Computed values

r2SCAN meta-GGA run on WMn4Al3 (P4/mmm, tetragonal) finished: unscreened plasma energy of free electrons = 2.94 eV, least unscreened plasma energy over polarisations = 0.50 eV, lowest plasmon = 21.05 eV, sunlight absorbed by an opaque piece = 45 %, daylight through a 10 nm film = 21 %, width of hyperbolic range = 0.07 eV
r2SCAN meta-GGA run on Y8P3NS3 (R-3m, rhombohedral) finished: reflectance (450 nm) = 25 %, reflectance (550 nm) = 16 %, reflectance (633 nm) = 26 %, reflectance (650 nm) = 31 %
HSE06 hybrid DFT run on C6H8N2NiO4S (Cmcm, orthorhombic) finished: theoretical least direct gap = 3.85 eV
r2SCAN+rVV10 run on PuSbOSe2 (P4/nmm, tetragonal) finished: theoretical band gap with spin-orbit coupling = 0.00 eV